NaCl-type CsI(110) surface, 5.4 Å film by LDA => ionization potential 5.60 eV [experimental value: CsI (Pm-3m): ionisation energy = 6.4 eV (photoemission threshold)]
rhombohedral Ca$_2$NF(11-20) surface (No. 166), 5.3 Å film by PBE+D3 => ionization potential 2.75 eV
trigonal MgAl$_2$H$_8$ (No. 164), 2D slab, 3 layers by r2SCAN+D3(BJ) => ionization potential 8.13 eV
ilmenite-type LiNbO$_3$(10-11) surface (No. 148), 8.7 Å film by PBE => ionization potential 7.32 eV